With rev-vdW-DF2, we obtain for dimethylaluminium chloride adsorbed on adsorbate-free TaC(100) (0.78 intact molecules per nm²) (remark: the same calculation in r2SCAN+rVV10 missed its lab check; counts from the monomer, though the vapour can be largely dimers) an Ead (negative values indicate attraction to the surface) of -2.10 eV.
With r2SCAN+rVV10, we obtain for hexanethiol adsorbed on SiOCH model surface of methylated a-SiO2 (2.8 Si-CH3/nm², 1.4 OH/nm²) (1.45 nm² supercell) (remark: not checked against measurements; one patch of a glass that a learned potential made; the slab may have a lower form) a ΔE_ads for the molecularly adsorbed state (negative = stable) of -0.87 eV.
With PBEsol (partly with r2SCAN force constants) + T-matrix and Boltzmann transport, we obtain for the Cr_B defect in zinc-blende BAs (q = +1, S = 2/2, without phonon–carrier scattering, n_def = 1×10²⁰ cm⁻³) (remark: the same calculation in r2SCAN missed its lab check on dopants that give free carriers; leaves out scattering by the defect's spin or reorientation; from a small supercell, whose images affect the defect strongly) a κ_lat(200 K) of 161 W/(m K), a κ_lat(400 K) of 105 W/(m K) and a κ_lat(600 K) of 83.7 W/(m K).
With transition-state theory on rev-vdW-DF2//r2SCAN+rVV10, we obtain for (cyclopentadienyl)tris(dimethylamido)hafnium adsorbed on a full inhibitor layer of hexafluoroacetylacetone (enol) (bound by Hhfac → C5HO2F6* + ½ H2; 2.5 per nm²) on bare Ru(0001) (1.57 nm² cell) (remark: not checked against measurements; with estimated vibrations) a lg(k_des/s⁻¹), molecular desorption, T = 150 °C of 12.1.
Calculations on an O atom (bonded to 2 In, 1 Ga and 1 Zn; 3.29 Å from the defect) at interstitial H (charge -1; as a hydroxyl; nearest metals Ga at 2.2 Å, Zn at 2.4 Å, In at 2.7 Å, Ga at 2.8 Å and Zn at 2.9 Å) in underdense amorphous InGaZnO4 of density 5.53 g/cm³ with DFT (r2SCAN) (remark: such values missed their lab check; a learned potential made the glass; metals trap two of the electrons, and in HSE06 such forms are almost never as stable as charge +1; includes a lasting rearrangement of the glass) yield a C_Q (e²qQ/h) of ¹⁷O of -0.83 MHz and a quadrupolar asymmetry parameter ηQ of 0.87.
Calculations on the reaction cyclo[CCCHCHCH]* → CCHCHCHC* on Mo(110) precovered with 10.7 O per nm² (1.12 nm² cell) with r2SCAN+rVV10//rev-vdW-DF2 (remark: not checked against measurements; the layer rearranges into a higher form than its reference, and a lower one may exist; the layer has a lower arrangement that the search missed) yield a reaction energy with each species adsorbed separately of -0.49 eV.
With r2SCAN+rVV10, we obtain for the band of the wag of NH2 bonded to two Hf (mixed with the twist of NH2 bonded to two Hf; 4 modes per cell) on aminated monoclinic HfO2(001), with 3.8 bridging NH2 and 3.8 bridging OH per nm² (cell area 1.1 nm²) (remark: not checked against measurements) an absolute IR intensity A per cell (E-field perpendicular to the surface) of 1.5 km/mol.
With optB88-vdW//r2SCAN+rVV10, we obtain for Co(CO)3(NO) adsorbed on Cu (111), bare (0.88 nm² supercell) (remark: not checked against measurements) a ΔE_ads for the molecularly adsorbed state (negative = stable) of -0.53 eV.
Calculations on the reaction In* + Htfac(g) → In(tfac)* + H* (on O) (tfac = trifluoroacetylacetonate) at a top In atom (originally bonded to 5 O) on bare bixbyite In2O3(111) (1.78 nm² cell) with ωB97M-V//r2SCAN+rVV10 (remark: not checked against measurements; a state may be metastable) yield a ligand uptake energy (negative = exothermic) of -2.38 eV.
With PBE0-D3(BJ)//ωB97X-D3(BJ), we obtain for the gas-phase dissociative electron attachment e⁻ + Si(nPr)(OMe)2 → Si(nPr)(OMe) + OCH3⁻ (remark: not checked against measurements) a reaction threshold energy from thermochemistry at 0 K of 1.95 eV.
With transition-state theory on ωB97M-V//r2SCAN+rVV10 with a CCSD(T) cluster correction, we obtain for the reaction Si-H* + AlMe2(OiPr) → Si-AlMe(OiPr)* + CH4 (ligand exchange on a hydrogen-ended surface) on Si(100)-(2×1) with H-Si-Si-H surface dimers (1.18 nm² surface cell) (remark: not checked against measurements) a common logarithm of the rate constant in s⁻¹ for the adsorbed reactant to cross the barrier at 100 °C of -6.5, a common logarithm of the rate constant in s⁻¹ for the adsorbed reactant to cross the barrier at 200 °C of -2.4, a common logarithm of the rate constant in s⁻¹ for the adsorbed reactant to cross the barrier at 300 °C of 0.2 and a common logarithm of the rate constant in s⁻¹ for the adsorbed reactant to cross the barrier at 400 °C of 2.1.
Calculations on the dissociation step *Al(CH3)3Cl → *Al(CH3)2Cl + *CH3 on the (110) facet of NiAl terminated by both Al and Ni with harmonic transition-state theory on RPBE//rev-vdW-DF2 yield a log₁₀ of the forward rate constant kf (s⁻¹) at 200 °C of 12.0, a log₁₀ of the forward rate constant kf (s⁻¹) at 300 °C of 12.3, a log₁₀ of the forward rate constant kf (s⁻¹) at 400 °C of 12.5 and a log10 of the site-normalized backward rate constant in s⁻¹ at unit coverages, 300 °C of 10.7.
Calculations on the gas-phase reaction ZnMeCl → ZnMe + Cl with a collision-limit estimate on r2SCAN-D4//PBE0-D3(BJ) (remark: not checked against measurements) yield a log10 of an upper bound on the high-pressure rate constant in s⁻¹ at 200 °C of -33.5, a log10 of an upper bound on the high-pressure rate constant in s⁻¹ at 300 °C of -24.7 and a log10 of an upper bound on the high-pressure rate constant in s⁻¹ at 400 °C of -18.6.
With r2SCAN+rVV10, we obtain for Fe on Mo's site in free-standing monolayer 2H-MoTe2 (remark: such values missed their lab check) a transition level ε(0/-) measured from the VBM of 0.83 eV, a transition level ε(0/-) measured down from the CBM of 0.34 eV, a defect level ε(0/-1) with respect to the vacuum level of -4.24 eV, a transition level ε(-/2-) measured from the VBM of 1.76 eV, a transition level ε(-/2-) measured down from the CBM of -0.58 eV and a defect level ε(-1/-2) with respect to the vacuum level of -3.32 eV.
With DFT (r2SCAN), we obtain for the B_C–O_C pair in 4H-SiC (4H polytype, charge state +1, at the C site with 4 Si neighbors at 1.89 Å and the C site with 4 Si neighbors at 1.88–1.90 Å) a Q_Si (Bader, single atom at r = 1.3 Å from the defect centre) of 2.42 e, a Q_Si (Bader, single atom at r = 2.1 Å from the defect centre) of 2.75 e, an average Bader charge of 2 Si atoms 2.5 Å from the defect center of 2.59 e, an average Bader charge of 2 Si atoms 3.0 Å from the defect center of 2.79 e, an average Bader charge of 2 C atoms 3.4 Å from the defect center of -2.72 e and a Q_Si (Bader, single atom at r = 3.4 Å from the defect centre) of 2.57 e.
Calculations on Cd(H2O)7²⁺ (aq) (capped trigonal prismatic, singlet) with B3LYP-D4/C-PCM with no outer waters yield an O–H bond length for the most positively charged H of 0.971 Å, a zero point energy EZP of 440.9 kJ/mol, a ν_sym(Cd–ligand) in the harmonic approximation of 290 cm-1 and a coordination number of Cd of 7.
Calculations on NiSi2 (space group Fm-3m, #225) with DFT (PBEsol) yield a unit-cell parameter a of 5.3899 Å. In experiments on NiSi2 (Fm-3m), a = 5.395 Å (fluorite).
With RPBE ΔSCF on r2SCAN+rVV10 geometries, we obtain for an N atom (bonded to H and 2 C, and to Co of the surface) of intact adsorbed pyrrole on bare (0001)-oriented cobalt surface (coverage 1.19 × 10¹⁴ cm⁻²) (remark: not checked against measurements) a core-level N 1s binding-energy shift (relative to N bonded to H and 2 C in gaseous pyrrole, after adding the adsorbate-free surface's work function) of -1.21 eV.
With DFT (r2SCAN), we obtain for an O atom (bonded to 4 In and 1 Zn; 3.76 Å from the defect) at interstitial H (charge -1; as a hydroxyl; nearest metals Zn at 2.3 Å, Zn at 2.4 Å, Ga at 2.5 Å, Ga at 2.6 Å and In at 2.6 Å) in amorphous indium gallium zinc oxide with an atomic ratio of In:Ga:Zn = 3:1:1 (remark: such values missed their lab check; a learned potential made the glass; it may ionize in a larger cell; metals trap two of the electrons, and in HSE06 such forms are almost never as stable as charge +1) a C_Q (e²qQ/h) of ¹⁷O of -2.55 MHz and a quadrupolar asymmetry parameter ηQ of 0.68.
With optB88-vdW//rev-vdW-DF2, we obtain for the reaction AlH(acac)* → Al(acac)* + H* on Al-terminated θ-CuAl2(001) (acac: acetylacetonate) (remark: this method puts whole depositions too far uphill; the surface itself rearranges) a reaction energy with each species adsorbed separately of 0.68 eV.
Calculations on gaseous RhF3 with PBE0-D3(BJ) yield an EBS(MS = 0) − E(S = 1) of 34.7 kJ/mol.
With optB88-vdW on rev-vdW-DF2 geometries, we obtain for an ordered monolayer of the thiol C8H18S (R-SH → RS* + H*, R = octyl, H* on a surface anion) on clean GaN(10-10) surface (Γ = 2.43 molecules nm⁻², 2/cell) (remark: not checked against measurements) a ΔE_rxn per molecule (vs uncoated surface + gas, negative if favourable) of -3.55 eV.
Calculations on one impact of a neutral 35 eV Ar atom on NH2- and NH-containing a-Si3N4 in a rearranged atomic configuration (incident along the normal, aimed at a point 0.1 Å from the middle of the widest gap between the top atoms, on a line that passes 1.87 Å from H 2.1 Å below the top and 0.54 Å from N 3.1 Å below the top, slab at 0 K, at the moment of the greatest force on the projectile) with HSE06 on r2SCAN geometries (remark: not checked against measurements; one trajectory, not a mean; a learned potential made the glass) yield a potential energy with respect to the substrate at rest and the projectile at infinite separation of 12.28 eV.
With PBEsol on r2SCAN geometries, we obtain for P replacing N at the I1 fault, (0001) plane, in AlN (space group P6_3mc, #186) (q = 0) (remark: not checked against measurements) a ΔE_seg (site adjacent to the fault plane, nearest position, negative = segregation favored) of -0.211 eV.
With RPBE//rev-vdW-DF2, we obtain for TaF3 adsorbed on (10-11)-oriented ε-TaN terminated by nitrogen atoms (remark: the same calculation in rev-vdW-DF2 missed its lab check on binding energies) a ΔG_ads (harmonic approximation, 200 °C, 10 Pa) of -2.32 eV, a ΔG_ads (harmonic approximation, 300 °C, 10 Pa) of -2.05 eV and a ΔG_ads (harmonic approximation, 400 °C, 10 Pa) of -1.77 eV.
With rev-vdW-DF2, we obtain for CH2OH on Rh(111) a net Bader charge of the adsorbate of -0.07 e, a Δφ on adsorption at 1.01 nm² per adsorbate of -0.49 eV and a maximum harmonic vibrational wavenumber of the adsorbate of 3508 cm-1.
Calculations on the cleavage of adsorbed SiI3 into adsorbed SiI2 and one I adatom on the Si-terminated (021) face of TiSi2 in the C49 structure (lattice constants ordered a < c < b) with r2SCAN+rVV10//rev-vdW-DF2 (remark: not checked against measurements; the surface itself rearranges; an adsorbate has partly split) yield a reaction energy with each species adsorbed separately of -0.90 eV.
With B2GP-PLYP-D3(BJ)//ωB97X-D3(BJ), we obtain for the gas-phase dissociative electron attachment e⁻ + SiH3CH2SiH2Me → SiH3CHSiH2CH3 + H⁻ (parent molecule: 1,3-disilabutane) (remark: not checked against measurements) a reaction threshold energy from thermochemistry at 0 K of 3.61 eV.
Calculations on an In atom (neighbours O at 2.03, 2.12, 2.13, 2.23 and 2.29 Å; nearest metal Ga at 3.09 Å; 2.73 Å from the defect) at interstitial H (charge +1; as a hydroxyl; nearest metals Ga at 2.4 Å, In at 2.7 Å, In at 2.8 Å, Ga at 3.1 Å and Ga at 3.3 Å) in amorphous indium gallium oxide with an atomic In:Ga ratio of 1:1 with LAK on r2SCAN geometries (remark: such values missed their lab check, which had only other elements; a learned potential made the glass) yield a nuclear quadrupole interaction constant C_Q(¹¹⁵In) of -153 MHz and a quadrupolar asymmetry parameter ηQ of 0.60.
With r2SCAN-D4//ωB97X-D3(BJ), we obtain for the gas-phase dissociation IrCp(py) → IrCp + pyridine (py: pyridine) (remark: not checked against measurements) a bond dissociation energy at 0 K of 3.53 eV.
Calculations on the reaction SiHF2* → SiHF* + F* on Si-terminated PtSi(011) (axes b < a < c) with harmonic transition-state theory on RPBE//rev-vdW-DF2 yield a log₁₀ of the forward rate constant kf (s⁻¹) at 200 °C of 3.2, a log₁₀ of the forward rate constant kf (s⁻¹) at 300 °C of 4.8, a log₁₀ of the forward rate constant kf (s⁻¹) at 400 °C of 5.9 and a log10 of the site-normalized backward rate constant in s⁻¹ at unit coverages, 300 °C of 4.5.
Calculations on the ligand transfer O* + NbCl5 → O-NbCl4* + Cl*, which hands Cl to a top Zr atom (originally bonded to 6 O) on m-ZrO2(-111), clean surface (1.33 nm² surface cell) with transition-state theory on HSE06-D3(BJ)//r2SCAN+rVV10 (remark: not checked against measurements; a higher saddle may lie on the way) yield a lg(k/s⁻¹) at 150 °C, reactant already adsorbed of 8.4, a lg(k/s⁻¹) at 250 °C, reactant already adsorbed of 9.2 and a lg(k/s⁻¹) at 350 °C, reactant already adsorbed of 9.7.